Computed values

The point defect Au_Cu in CuIr7 (space group Fm-3m, #225) (1 in every 4 substituted) was studied in r²SCAN, where its a equals 7.674 angstrom, its average distance from the impurity site to the 12 nearest atoms equals 2.760 angstrom and its lattice volume change on a per-atom basis equals 1.023 %.
The point defect Sb_Se in BSeS (space group P-1, #2) (1 in every 12 substituted) was studied in r2SCAN+D3(BJ), where its a equals 4.100 angstrom, its lattice parameter b equals 5.730 angstrom, its unit-cell edge length c equals 6.329 angstrom, its avg. dopant–NN distance equals 2.210 angstrom and its lattice volume change on a per-atom basis equals 1.170 %.